Calculated properties

A (100) slab of SnGe3 (P2/m, no. 10) (slab thickness 6.8 Å, H-passivated) was studied in WC (remark: doubtful: a label or description may not fit the structure that was computed), where its ionization potential equals 4.3 eV.
Within HSE06+D3, a 2D form of InGaTe2 (P-3m1, no. 164) (2-layer) is found to have an ionization potential of 5.4 eV.
Within r2SCAN meta-GGA, the (010) surface of TlFeBr3 (Pnma) (3.8 Å film) is found to have an ionization potential of 5.0 eV.
A (001) slab of scheelite-type CaMoO4 (d_slab = 8.5 Å) was studied in HSE06@PBE, where its ionization potential equals 8.6 eV.
Within revTPSS, the (100) surface of RbAuSeS2 (C2/c) (12.1 Å film) (remark: doubtful: the cells may differ in a second way, such as a distortion that only some of them made, so their differences needn't come from the stated change) is found to have an ionization potential of 5.0 eV.
The (010) surface of Ba2CN2I2 (C2/m) (11.9 Å film) was studied in HSE06 hybrid DFT (remark: doubtful: the cells may differ in a second way, such as a distortion that only some of them made, so their differences needn't come from the stated change), where its ionization potential equals 5.6 eV.
A (100) slab of Ti2Te3 (C2/m, no. 12) (d_slab = 6.0 Å) was studied in HISS, where its ionization potential equals 4.8 eV.
A (11-20) slab of HgSbP (P3m1, no. 156) (d_slab = 5.8 Å) was studied in HSE06 hybrid DFT, where its ionization potential equals 4.7 eV.